When Ba3Au3As2 in Cmcm, orthorhombic is calculated with r2SCAN+rVV10, the ΔHf is -0.95 eV/atom. When ScCu5Sn2 in P4/mmm, tetragonal is calculated with DFT (r2SCAN), the C11 is 186 GPa, the C12 is 52.3 GPa, the C13 is 102 GPa, the C33 is 130 GPa, the C44 is 55.2 GPa and the C66 is 17.7 GPa.